monoclinic Ge4Hf3Pd4Zr (space group Pm, #6) by r2SCAN meta-GGA -> atomic volume 17 Å3/atom
rhombohedral Al2Ga6P5Sb3 (space group R3m, #160), +1.6% equibiaxial strain in (11-20) by DFT (PBEsol) -> atomic volume 24 Å3/atom